Calculated properties

Crystal; System; Functional; Minimum Ce–Se interatomic distance in charge state 0 [Å]; Ce displacement from the ideal lattice site, charge state 0 [Å]; Minimum Ce–Se interatomic distance in charge state -1 [Å]; Ce displacement from the ideal lattice site, charge state -1 [Å]
2H-MoSe2; Ce incorporated on the Mo sublattice (Ce_Mo); DD-RSH-CAM; 2.71; 0.01; 2.72; 0.02